DFT results

| Compound | Space group | System | Functional | Remark | Result |
|---|---|---|---|---|---|
| monoclinic ZrO2 | P21/c | N on O's site next to Si on Zr's site | r2SCAN meta-GGA | the host may rearrange around N_O(+3) | binding energy of the complex for (N_{O}-Si_{Zr})[3+] from N_{O}[3+] + Si_{Zr}[0] (> 0 is attractive) 2.47 eV |
| bixbyite In2O3 | Ia-3 | C on O's site next to Mg on In's site | r2SCAN meta-GGA | C_O–Mg_In(+3) has rearranged away from the named sites; the host may rearrange around C_O(+4) | binding energy of the complex for (C_{O}-Mg_{In})[3+] from C_{O}[4+] + Mg_{In}[−] (> 0 is attractive) 2.25 eV |
| monoclinic HfO2 | P2_1/c, monoclinic | Si–La defect pair (SiHf–LaHf) | PBE0 | the host may rearrange around La_Hf–Si_Hf(+2); the host may rearrange around La_Hf(+1) | binding energy of the complex for (La_{Hf}-Si_{Hf})[2+] from La_{Hf}[+] + Si_{Hf}[+] (> 0 is attractive) 0.95 eV |
| wurtzite GaN | - | H–Al defect pair (H_{i}–Al_{Ga}) | r2SCAN meta-GGA | - | binding energy of the complex for (Al_{Ga}-H_{i})[+] from Al_{Ga}[0] + H_{i}[+] (> 0 is attractive) 0.02 eV; binding energy of the complex for (Al_{Ga}-H_{i})[−] from Al_{Ga}[0] + H_{i}[−] (> 0 is attractive) 0.14 eV |